Simulation summary

formula  space group  functional  remark  TaNbSi2P2–WNbSi2P2 mixing energy (P4mm endmembers as reference) [meV atom⁻¹]
tetragonal TaWNb2Si4P4  No. 107  r²SCAN+SOC  doubtful: it includes the strain energy of another functional's geometry  -7.264